Simulation summary

Calculations on a freestanding rutile-type SnO2 (P42/mnm) nanosheet with (101) faces and a thickness of 6 cation layers (lattice relaxed parallel to the surface, original as-cut areas, both faces bare) with r2SCAN+rVV10 (remark: not checked against measurements) yield an avg. bond length (cation layer no. 1 from the surface, top/bottom avg.) of 2.036 Å, an avg. bond length (cation layer no. 2 from the surface, top/bottom avg.) of 2.052 Å and an avg. bond length (cation layer no. 3 from the surface, top/bottom avg.) of 2.053 Å.

Calculations on the reaction Ru(EtCp)(dmpd)* + H* → Ru(EtCp)* + Hdmpd* on Ru(0001) (Hdmpd: 2,4-dimethyl-1,3-pentadiene, dmpd: 2,4-dimethylpentadienyl) with RPBE//rev-vdW-DF2 (remark: this method puts whole depositions too far uphill; an adsorbed state has a lower form, perhaps behind a barrier) yield a reaction energy at infinite separation of the adsorbed species of -1.68 eV.

With ωB97X-D3(BJ), we obtain for gaseous MoOS2⁻ (doublet, anion of: oxodisulfidomolybdenum) a distance between Mo and O of 1.694 Å, a distance between the central Mo atom and a coordinating S atom of 2.160 Å, an angle between the Mo–O and Mo–S bonds of 119 deg and a S-Mo-S bond angle of 122 deg.

Calculations on the first transition state in the aqueous cleavage of the Si-O bond of Si(OH)2F-OSi(OH)3 (a cluster model of SiO2) by water (helped by ethylenediamine) (3 further explicit waters, etchant at 1 mol/L, associative path; at this point: Si-O forms and H transfer) with ωB97M-V/SMD//B3LYP-D4 yield a Si-O Wiberg bond order (bond to the leaving group) of 0.68, an IAO net charge q(Si) of the central atom of 1.93 e, a leaving O atom charge (IAO) of -1.03 e and a Si-O Wiberg bond order (forming bond) of 0.39.

Calculations on gaseous AlF3(CO) (name: carbonyltrifluoroaluminium) with PBE0-D3(BJ)//ωB97X-D3(BJ) (remark: not checked against measurements; DFT may falsely share the charge between the ion's pieces) yield an adiabatic ionisation energy (cation relaxes to weakly associated fragments) of 12.62 eV.

With DFT (PBEsol), we obtain for zirconium-alloyed rutile TiO2 containing 1 Zr in place of Ti per 8 formula units ((101) layer strained to match IrO2 in plane, space group P-1, indexed on the ideal rutile cell) (remark: not checked against measurements; for one orientation of the dopants) a lattice parameter a of 4.654 Å, a cell parameter along the b axis of 4.473 Å, a lattice parameter c of 2.996 Å, a cell volume divided by the number of formula units of 31.17 Å³ and a maximum lattice angle deviation from 90° of 1.4 deg.

With scalar-relativistic CCSD(T), we obtain for a free pair of neutral carbon and copper atoms (lowest state identified, atoms colliding head-on, vs. initial relative kinetic energy) (remark: not checked against measurements) a minimum approach distance at an energy of 1000 eV of 0.3472 Å and a minimum approach distance at an energy of 3000 eV of 0.2144 Å.

Calculations on the reaction BCl3 → BCl2* + Cl* (dissociative adsorption) on clean tungsten (110) surface (slab model with a 1.13 nm² lateral cell) with transition-state theory on RPBE//r2SCAN+rVV10 (remark: r2SCAN+rVV10 missed its lab check on barriers) yield a common logarithm of the rate constant in s⁻¹ for the adsorbed reactant to cross the barrier at 100 °C of 11.4 and a common logarithm of the rate constant in s⁻¹ for the adsorbed reactant to cross the barrier at 200 °C of 11.8.

With rev-vdW-DF2, we obtain for SiH2SiH2 adsorbed on Si-terminated IrSi(011) (axes b < a < c) (remark: an adsorbate has partly split; a pose with a barely broken bond is lower; some starts fell apart, so it may be short-lived) a d(Si_ads–Ir_surf), shortest of 2.39 Å, a shortest silicon-silicon bond from adsorbate to surface of 2.28 Å, a r_max(Si–H), adsorbate-internal bonds of 1.52 Å and a d_Si–Si of the adsorbed species of 2.77 Å.

With transition-state theory on r2SCAN+rVV10, we obtain for bis(cyclopentadienyl)dimethylhafnium adsorbed on model SiOCH: methylated a-SiO2, 2.8 Si-CH3 nm⁻², 1.4 OH nm⁻² (1.45 nm² of surface per supercell) (remark: not checked against measurements; one patch of a glass that a learned potential made; the slab may have a lower form) an activation energy for molecular desorption from the Arrhenius equation at 250 °C of 0.63 eV, a base-10 logarithm of the Arrhenius A factor for non-dissociative desorption in s⁻¹ at 250 °C of 18.0, a decadic logarithm of the molecular desorption rate constant in s⁻¹ at 150 °C of 10.4, a decadic logarithm of the molecular desorption rate constant in s⁻¹ at 250 °C of 11.9 and a decadic logarithm of the molecular desorption rate constant in s⁻¹ at 350 °C of 12.9.

Calculations on an excess Cu atom in non-crystalline Y2Si2O7 (net charge +2, Fermi energy at midgap, cell average over ground-state sites) with r2SCAN+rVV10 on r2SCAN geometries (remark: not checked against measurements; a learned potential made the glass; the glass settled further in some cells) yield a heat of solution relative to bulk Cu of 2.01 eV and an insertion energy relative to an isolated Cu atom of -2.12 eV.

Calculations on F on O's site in a stack of monoclinic HfO2(010) between TiN(001) electrodes with 7.5 more O per nm² (1.6 Å from the electrode's outer plane at interface 1, at a site bonded to 1 Hf + 1 Ti, 9.4×10¹³ per cm²) with HSE06 hybrid DFT (remark: one site in one model; not checked against measurements) yield a formation energy with the electron reservoir at the electrode Fermi level and F2 and O2 molecules as the atomic reservoirs of -1.12 eV.